{"compound": "PtS₄Ti", "space_group": "C2/m", "method": "PBE+D3(BJ)", "volume [Å³/atom]": 18.3}